{"compound": "Hf2VSe6", "system": "two-dimensional crystal", "method": "WC", "work function [eV]": 5.5}
{"compound": "CrSe2", "system": "two-dimensional crystal, ε_yy = +4%, other strain components zero, y in-plane and ⊥ shortest lattice vector", "method": "LDA", "work function [eV]": 5.8}